First-principles data

* Ti2HfCN2 in I4/mmm: PET-MAD-S 1.6 (machine-learned potential) formation energy from the elements -1.66 eV/atom